Relaxed structures from a DFT study of CH3NH2 adsorbed on Si-terminated Mo5Si3(110)

They can include metastable forms and reference structures, such as a clean host or a free molecule. Learned potentials proposed many of the starting structures, and made any amorphous part.

A slab (CH5Mo30NSi24), relaxed in rev-vdW-DF2 with the first 21 atoms held:
61
Lattice="10.0396 0 0 -0.743 10.012 0 0 0 25" pbc="T T F"
Si 9.141 0.834 6
Si 7.344 2.503 6
Si 5.547 4.172 6
Si 3.75 5.84 6
Si 1.953 7.509 6
Si 0.156 9.178 6
Mo 6.842 0.161 7.01
Mo 1.4 1.508 7.01
Mo 3.248 3.498 7.01
Mo 7.846 4.845 7.01
Mo -0.346 6.835 7.01
Mo 4.251 8.183 7.01
Si 4.121 0.834 7.129
Si 0.527 4.172 7.129
Si 6.973 7.509 7.129
Mo 8.93 2.409 8.058
Mo 5.758 2.597 8.058
Mo 5.335 5.746 8.058
Mo 2.164 5.935 8.058
Mo 1.741 9.083 8.058
Mo 8.61 9.272 8.058
Mo 5.006 0.018 9.422
Si 0.777 0.834 9.363
Si 7.461 0.838 9.377
Mo 3.242 1.661 9.441
Mo 1.415 3.355 9.444
Si 3.864 4.162 9.401
Si 7.216 4.173 9.374
Mo -0.353 4.992 9.426
Mo 7.856 6.69 9.433
Si 0.283 7.501 9.377
Si 3.627 7.505 9.373
Mo 6.091 8.329 9.433
Mo 8.94 2.434 10.716
Mo 5.723 2.604 10.742
Mo 5.349 5.762 10.711
Mo 2.174 5.899 10.74
Mo 1.766 9.094 10.716
Mo 8.591 9.252 10.719
Mo 6.852 0.175 11.736
Mo 1.364 1.47 11.696
Mo 7.874 4.862 11.723
Mo -0.333 6.845 11.736
Mo 4.265 8.217 11.72
Si 4.132 0.827 11.813
Si 0.517 4.184 11.821
Si 6.975 7.513 11.85
Mo 3.254 3.494 11.933
Si 7.344 2.512 12.748
Si 1.962 7.508 12.748
Si 9.144 0.845 12.756
Si 5.607 4.23 12.763
Si 3.804 5.912 12.767
Si 0.167 9.18 12.755
H 1.834 2.724 14.21
N 2.792 3.095 14.179
H 3.683 1.227 14.611
H 2.742 4.038 14.583
C 3.668 2.245 15.022
H 4.69 2.645 14.997
H 3.308 2.214 16.062

A slab (CH5Mo30NSi24), relaxed in rev-vdW-DF2 with the first 21 atoms held:
61
Lattice="10.0396 0 0 -0.743 10.012 0 0 0 25" pbc="T T F"
Si 9.141 0.834 6
Si 7.344 2.503 6
Si 5.547 4.172 6
Si 3.75 5.84 6
Si 1.953 7.509 6
Si 0.156 9.178 6
Mo 6.842 0.161 7.01
Mo 1.4 1.508 7.01
Mo 3.248 3.498 7.01
Mo 7.846 4.845 7.01
Mo -0.346 6.835 7.01
Mo 4.251 8.183 7.01
Si 4.121 0.834 7.129
Si 0.527 4.172 7.129
Si 6.973 7.509 7.129
Mo 8.93 2.409 8.058
Mo 5.758 2.597 8.058
Mo 5.335 5.746 8.058
Mo 2.164 5.935 8.058
Mo 1.741 9.083 8.058
Mo 8.61 9.272 8.058
Mo 5.004 0.016 9.433
Si 0.776 0.83 9.374
Si 7.471 0.828 9.377
Mo 3.239 1.654 9.433
Mo 1.41 3.354 9.426
Si 3.866 4.175 9.377
Si 7.22 4.174 9.363
Mo -0.353 4.997 9.444
Mo 7.862 6.693 9.441
Si 0.27 7.499 9.402
Si 3.622 7.51 9.373
Mo 6.093 8.331 9.421
Mo 8.954 2.421 10.716
Mo 5.739 2.577 10.719
Mo 5.344 5.771 10.716
Mo 2.127 5.941 10.74
Mo 1.756 9.098 10.712
Mo 8.619 9.237 10.742
Mo 6.856 0.171 11.735
Mo 1.414 1.537 11.723
Mo 3.257 3.512 11.736
Mo 7.811 4.807 11.697
Mo 4.285 8.199 11.72
Si 4.125 0.837 11.85
Si 0.54 4.162 11.821
Si 6.964 7.519 11.811
Mo -0.352 6.84 11.934
Si 9.15 0.835 12.748
Si 3.749 5.849 12.748
Si 7.354 2.507 12.756
Si 5.548 4.184 12.754
Si 2.02 7.568 12.766
Si 0.207 9.241 12.766
H 9.094 5.356 14.227
N 9.328 6.356 14.183
H 0.227 6.444 14.593
H 7.349 6.96 14.607
H 8.594 8.188 14.947
C 8.359 7.117 15.007
H 8.39 6.791 16.058

A slab (CH5Mo30NSi24), relaxed in rev-vdW-DF2 with the first 21 atoms held:
61
Lattice="10.0396 0 0 -0.743 10.012 0 0 0 25" pbc="T T F"
Si 9.141 0.834 6
Si 7.344 2.503 6
Si 5.547 4.172 6
Si 3.75 5.84 6
Si 1.953 7.509 6
Si 0.156 9.178 6
Mo 6.842 0.161 7.01
Mo 1.4 1.508 7.01
Mo 3.248 3.498 7.01
Mo 7.846 4.845 7.01
Mo -0.346 6.835 7.01
Mo 4.251 8.183 7.01
Si 4.121 0.834 7.129
Si 0.527 4.172 7.129
Si 6.973 7.509 7.129
Mo 8.93 2.409 8.058
Mo 5.758 2.597 8.058
Mo 5.335 5.746 8.058
Mo 2.164 5.935 8.058
Mo 1.741 9.083 8.058
Mo 8.61 9.272 8.058
Mo 5.003 0.015 9.433
Si 0.771 0.842 9.377
Si 7.466 0.838 9.373
Mo 3.238 1.653 9.433
Mo 1.407 3.351 9.426
Si 3.878 4.171 9.374
Si 7.23 4.182 9.402
Mo -0.361 4.988 9.444
Mo 7.852 6.682 9.441
Si 0.277 7.509 9.363
Si 3.633 7.506 9.377
Mo 6.088 8.325 9.422
Mo 8.92 2.445 10.74
Mo 5.745 2.582 10.712
Mo 5.371 5.739 10.742
Mo 2.153 5.91 10.716
Mo 1.76 9.104 10.719
Mo 8.585 9.261 10.716
Mo 6.828 0.126 11.72
Mo 1.388 1.499 11.736
Mo 3.22 3.482 11.723
Mo -0.311 6.872 11.697
Mo 4.242 8.168 11.736
Si 4.119 0.831 11.85
Si 0.537 4.159 11.821
Si 6.961 7.517 11.811
Mo 7.84 4.851 11.934
Si 9.132 0.835 12.748
Si 3.75 5.831 12.748
Si 7.29 2.432 12.766
Si 5.488 4.116 12.765
Si 1.95 7.498 12.756
Si 0.144 9.176 12.754
N 8.294 5.242 14.185
H 9.274 5.549 14.232
H 8.274 4.3 14.594
H 7.545 7.172 14.608
H 6.412 5.839 14.945
C 7.462 6.153 15.008
H 7.788 6.146 16.06

A slab (CH5Mo30NSi24), relaxed in rev-vdW-DF2 with the first 21 atoms held:
61
Lattice="10.0396 0 0 -0.743 10.012 0 0 0 25" pbc="T T F"
Si 9.141 0.834 6
Si 7.344 2.503 6
Si 5.547 4.172 6
Si 3.75 5.84 6
Si 1.953 7.509 6
Si 0.156 9.178 6
Mo 6.842 0.161 7.01
Mo 1.4 1.508 7.01
Mo 3.248 3.498 7.01
Mo 7.846 4.845 7.01
Mo -0.346 6.835 7.01
Mo 4.251 8.183 7.01
Si 4.121 0.834 7.129
Si 0.527 4.172 7.129
Si 6.973 7.509 7.129
Mo 8.93 2.409 8.058
Mo 5.758 2.597 8.058
Mo 5.335 5.746 8.058
Mo 2.164 5.935 8.058
Mo 1.741 9.083 8.058
Mo 8.61 9.272 8.058
Mo 4.999 0.012 9.427
Si 0.777 0.837 9.378
Si 7.466 0.831 9.378
Mo 3.244 1.656 9.427
Mo 1.406 3.353 9.427
Si 3.879 4.181 9.379
Si 7.211 4.182 9.385
Mo -0.355 4.987 9.436
Mo 7.855 6.694 9.436
Si 0.289 7.5 9.384
Si 3.62 7.5 9.379
Mo 6.094 8.328 9.427
Mo 8.946 2.422 10.721
Mo 5.749 2.572 10.726
Mo 1.751 9.108 10.726
Mo 8.593 9.258 10.722
Mo 5.366 5.77 10.753
Mo 2.133 5.911 10.756
Mo 6.829 0.143 11.739
Mo 1.415 1.526 11.738
Mo 3.231 3.458 11.719
Mo 7.87 4.849 11.745
Mo -0.373 6.831 11.742
Mo 4.269 8.223 11.72
Si 4.122 0.834 11.84
Si 0.526 4.168 11.847
Si 6.971 7.513 11.85
Si 9.142 0.835 12.749
Si 5.545 4.112 12.742
Si 3.749 5.84 12.732
Si 1.953 7.568 12.745
Si 7.361 2.494 12.751
Si 0.139 9.185 12.751
N 3.763 5.857 14.731
H 2.841 3.98 14.997
H 1.734 5.381 15.05
H 4.704 5.536 15.008
H 3.659 6.843 15.01
C 2.717 5.008 15.364
H 2.803 5.038 16.458

A slab (CH5Mo30NSi24), relaxed in rev-vdW-DF2 with the first 21 atoms held:
61
Lattice="10.0396 0 0 -0.743 10.012 0 0 0 25" pbc="T T F"
Si 9.141 0.834 6
Si 7.344 2.503 6
Si 5.547 4.172 6
Si 3.75 5.84 6
Si 1.953 7.509 6
Si 0.156 9.178 6
Mo 6.842 0.161 7.01
Mo 1.4 1.508 7.01
Mo 3.248 3.498 7.01
Mo 7.846 4.845 7.01
Mo -0.346 6.835 7.01
Mo 4.251 8.183 7.01
Si 4.121 0.834 7.129
Si 0.527 4.172 7.129
Si 6.973 7.509 7.129
Mo 8.93 2.409 8.058
Mo 5.758 2.597 8.058
Mo 5.335 5.746 8.058
Mo 2.164 5.935 8.058
Mo 1.741 9.083 8.058
Mo 8.61 9.272 8.058
Mo 5.001 0.008 9.441
Si 0.782 0.831 9.377
Si 7.466 0.834 9.363
Mo 3.236 1.651 9.421
Mo 1.409 3.352 9.433
Si 3.872 4.176 9.373
Si 7.217 4.179 9.377
Mo -0.356 4.991 9.433
Mo 7.853 6.689 9.426
Si 0.284 7.508 9.374
Si 3.636 7.519 9.402
Mo 6.084 8.325 9.444
Mo 8.949 2.429 10.719
Mo 5.734 2.587 10.716
Mo 5.326 5.782 10.74
Mo 2.151 5.919 10.712
Mo 1.777 9.076 10.742
Mo 8.599 9.247 10.716
Mo 6.878 0.198 11.697
Mo 1.39 1.494 11.736
Mo 3.234 3.463 11.72
Mo 7.832 4.835 11.736
Mo -0.374 6.819 11.723
Si 4.11 0.842 11.811
Si 0.524 4.168 11.85
Si 6.983 7.496 11.821
Mo 4.246 8.189 11.934
Si 5.538 4.172 12.748
Si 0.156 9.168 12.748
Si 9.138 0.823 12.756
Si 7.332 2.501 12.754
Si 3.695 5.769 12.766
Si 1.894 7.452 12.767
N 4.697 8.581 14.184
H 5.682 8.871 14.233
H 4.727 0.514 14.602
H 4.658 7.641 14.597
H 2.82 9.217 14.928
C 3.876 9.508 15.001
H 4.192 9.493 16.055
